Computed values

La4Ag3Au in P4/mmm, at 4 GPa by r2SCAN meta-GGA => mean density of states in a window of roughly ±0.2 eV centred on E<sub>F</sub> 0.903 states/eV per atom
W3Pd2 in I4/mmm, on the lattice of Nb3Pd2 by HSE03 (remark: doubtful: the k-mesh, or the interpolation on it, may be too coarse) => mean density of states in a window of roughly ±0.2 eV centred on E<sub>F</sub> 0.638 states/eV per atom
WNi8 in I4/mmm, +2.4% uniaxial strain along [100], other dimensions held by N12 => mean density of states in a window of roughly ±0.2 eV centred on E<sub>F</sub> 1.159 states/eV per atom, strain energy per atom 6.313 meV atom⁻¹, σ (uniaxial, tension positive) 8.000 GPa
Ti<sub>2</sub>V<sub>2</sub>C<sub>3</sub> in #160 by MN15-L => mean density of states in a window of roughly ±0.2 eV centred on E<sub>F</sub> 0.400 states/eV per atom
ordered Hf<sub>0.5</sub>Zr<sub>0.5</sub>VN<sub>2</sub> in #160 by N12 => mean density of states in a window of roughly ±0.2 eV centred on E<sub>F</sub> 0.653 states/eV per atom
CsCrO2 in Fd-3m by r2SCAN+rVV10 => mean density of states in a window of roughly ±0.2 eV centred on E<sub>F</sub> 0.506 states/eV per atom, spin polarization P close to the Fermi level 100 %, highest spin moment of any atom 2.466 μB
BaSbO<sub>3</sub> in #221, P = 2 GPa by DFT (PBEsol) => mean density of states in a window of roughly ±0.2 eV centred on E<sub>F</sub> 0.145 states/eV per atom, Voigt–Reuss–Hill shear modulus 76.62 GPa, isotropic Young's modulus in the Voigt–Reuss–Hill (VRH) scheme 195.7 GPa, elastic tensor component C<sub>11</sub> 270.5 GPa, elastic tensor component C<sub>12</sub> 84.37 GPa, elastic tensor component C<sub>44</sub> 67.26 GPa
Ni<sub>3</sub>Li in #25 by r2SCAN meta-GGA => mean density of states in a window of roughly ±0.2 eV centred on E<sub>F</sub> 0.785 states/eV per atom, average Fermi velocity 2.872 10⁵ m/s, spin polarization P close to the Fermi level -65.05 %, Voigt–Reuss–Hill shear modulus 61.77 GPa, isotropic Young's modulus in the Voigt–Reuss–Hill (VRH) scheme 162.2 GPa, highest spin moment of any atom 0.692 μB
NiRuGe<sub>2</sub> in #11 by DFT (PBEsol) => mean density of states in a window of roughly ±0.2 eV centred on E<sub>F</sub> 0.498 states/eV per atom
Ni<sub>2</sub>AsI in #160 by vdW-DF-cx => mean density of states in a window of roughly ±0.2 eV centred on E<sub>F</sub> 1.119 states/eV per atom, average Fermi velocity 2.506 10⁵ m/s
Ta<sub>4</sub>RhSi in #97 by HSE06 hybrid DFT => mean density of states in a window of roughly ±0.2 eV centred on E<sub>F</sub> 0.674 states/eV per atom, Voigt–Reuss–Hill shear modulus 92.31 GPa, isotropic Young's modulus in the Voigt–Reuss–Hill (VRH) scheme 245.1 GPa, elastic tensor component C<sub>11</sub> 336.0 GPa, elastic tensor component C<sub>12</sub> 215.3 GPa, elastic tensor component C<sub>13</sub> 162.6 GPa
LaSb (lanthanum antimonide) in #123, lattice fixed to that of PuSb by WC => mean density of states in a window of roughly ±0.2 eV centred on E<sub>F</sub> 0.763 states/eV per atom, average Fermi velocity 3.775 10⁵ m/s
hexagonal close-packed aluminum, [0001], [11-20] shear strain component = +5.4% by r2SCAN meta-GGA => mean density of states in a window of roughly ±0.2 eV centred on E<sub>F</sub> 0.387 states/eV per atom, average Fermi velocity 14.80 10⁵ m/s
AuCu<sub>5</sub>P in #123 by DFT-LDA => mean density of states in a window of roughly ±0.2 eV centred on E<sub>F</sub> 0.366 states/eV per atom
Mg<sub>4</sub>Au<sub>3</sub>In in #123 by SCAN+rVV10 => mean density of states in a window of roughly ±0.2 eV centred on E<sub>F</sub> 0.289 states/eV per atom
La<sub>3</sub>B<sub>2</sub>C<sub>2</sub>N<sub>2</sub> in #12, +1% (100) biaxial strain, out-of-plane dimension fixed by r2SCAN meta-GGA => mean density of states in a window of roughly ±0.2 eV centred on E<sub>F</sub> 0.227 states/eV per atom, strain energy per atom 1.985 meV atom⁻¹, average of the two in-plane principal stresses (tension taken as positive) 2.154 GPa
CuMoFe<sub>2</sub>Pt<sub>4</sub> in #123, +1.5% (001) biaxial strain, out-of-plane dimension fixed by DFT (PBEsol) => mean density of states in a window of roughly ±0.2 eV centred on E<sub>F</sub> 0.668 states/eV per atom, spin polarization P close to the Fermi level -18.82 %, highest spin moment of any atom 3.003 μB
Ni5GaP in P4/mmm, +1.6% biaxial strain in the (100) plane by HSE12 => mean density of states in a window of roughly ±0.2 eV centred on E<sub>F</sub> 0.088 states/eV per atom, strain energy per atom 5.092 meV atom⁻¹, average of the two in-plane principal stresses (tension taken as positive) 4.160 GPa
Nb<sub>2</sub>CoIr in #31, biaxially strained by -4.5% in the (010) plane by r2SCAN meta-GGA => mean density of states in a window of roughly ±0.2 eV centred on E<sub>F</sub> 0.631 states/eV per atom, strain energy per atom 5.948 meV atom⁻¹, average of the two in-plane principal stresses (tension taken as positive) -3.437 GPa
In<sub>3</sub>AlO in #221 by r2SCAN meta-GGA => mean density of states in a window of roughly ±0.2 eV centred on E<sub>F</sub> 0.535 states/eV per atom
SrIn in #63 by DFT-LDA => mean density of states in a window of roughly ±0.2 eV centred on E<sub>F</sub> 0.585 states/eV per atom, average Fermi velocity 4.754 10⁵ m/s
PdAgSn in #99, P = 4 GPa by vdW-DF-cx => mean density of states in a window of roughly ±0.2 eV centred on E<sub>F</sub> 0.297 states/eV per atom
TaIr<sub>2</sub> in #227 by DFT-LDA => mean density of states in a window of roughly ±0.2 eV centred on E<sub>F</sub> 1.204 states/eV per atom
Nb<sub>7</sub>Ru in #229, uniaxial strain ε = +1.5% along [001] by AM05 => mean density of states in a window of roughly ±0.2 eV centred on E<sub>F</sub> 1.122 states/eV per atom